According to r2SCAN shifted to the HSE06 gap, orthorhombic HgCrO4 (Cmcm, No. 63) has a refractive index along the a axis at 589 nm of 2.39, a refractive index nb at 589 nm of 2.34 and a refractive index along the c axis at 589 nm of 2.34.